Computed values

orthorhombic Ni$_5$Pd$_2$ (space group Ibam) / r²SCAN / ρ: 9.87 g/cm³ / decomposition energy ΔE$_d$ (compound minus competing phases): 113 meV per atom / energy of cohesion: 4.39 eV per atom / N(E$_F$): 1.08 per eV per atom